## MgZn3Se4 (P-43m), Si on Se's site, an ordered alloy
DD-RSH-CAM results
remark: a further charge may be stable
highest stable charge state: 4 e
lowest stable net charge: -2 e

## OH-terminated α-cristobalite SiO₂(101) bearing 4.9 single Si–OH groups per square nanometer, surface O atom (bonded to Si, and to Sb of the adsorbate; 0.4 Å below the adsorbate-free surface's top heavy atom) beside the adsorbed product of the step O-H* + SbBr3 → O-SbBr2* + HBr, 0.61 nm⁻² coverage
PBEsol ΔSCF on r2SCAN+rVV10 geometries results
remark: its lab check passed, but had no case like this; the product may have lower forms; less sure, as electrons probably drifted into a level that the hole pulls down
BE(O 1s) relative to E_vac of the surface prior to adsorption (single-line experimental calibration): 537.06 eV
O 1s core-level shift with respect to the substrate line: -0.88 eV

## non-crystalline In–Ga–Zn oxide with [In]:[Ga]:[Zn] = 3:2:1, O atom (bonded to 2 In and 1 Ga; 3.70 Å from the defect) at an O vacancy (charge +2; the missing O was bonded to 2 In, 1 Ga and 1 Zn; nearest metals In at 2.3 Å, In at 2.3 Å, Ga at 2.3 Å, Zn at 2.4 Å and Ga at 3.6 Å)
LAK on r2SCAN geometries results
remark: such values missed their lab check; a learned potential made the glass; includes a lasting rearrangement of the glass
C_Q(¹⁷O): 3.07 MHz

## Ta₂C (P3̄m1), migration of the Li interstitial
RPBE on r2SCAN geometries results
remark: not checked against measurements
migration barrier within the (001) plane: 2.54 eV
upper-bound activation energy for migration in three dimensions: 3.45 eV
formation energy of the highest transition state for Li migration, referenced to bulk Li: 6.11 eV